Compound & Space group & Theory & Mean distance from the Zr site to its 12 nearest neighbours [Å] \\
\hline
ZrTaPd10 & C2/m & r2SCAN meta-GGA & 2.790 \\
WZr$_{3}$Si$_{3}$Ge & Pm & GGA-PBEsol & 2.986 \\